Within DFT (PBEsol), Al5GaPAs2Sb3 (Cm) is found to have a reciprocal of the direction-averaged inverse hole effective mass of 0.187 m_e and an E_mix (ref. Ga6PAs2Sb3 and Al6PAs2Sb3, both Cm) of 9.414 meV per atom.